Computed values

Q: What does r²SCAN molecular dynamics give for the recoil ejection of SiF3 from the surface of Si(100)-(2×1), with one H on each dimer atom, then modified (added HF: 3.4 per nm²) (kick along the outward normal to the group SiF3 as a whole, which has 1 Si-Si bond to the surface and whose Si lies 1.08 Å below the highest atom, 1.18 nm² cell at 0 K, one trajectory after a recoil of 4.776 eV)?
A: The normal translational energy of SiF$_{3}$ at t = 16.3 fs is 4.03 eV, the normal translational energy of SiF$_{3}$ at t = 34.3 fs is 2.91 eV, the normal translational energy of SiF$_{3}$ at t = 55.3 fs is 1.85 eV, the normal translational energy of SiF$_{3}$ at t = 85.3 fs is 0.83 eV and the normal translational energy of SiF$_{3}$ at t = 134.8 fs is 0.21 eV.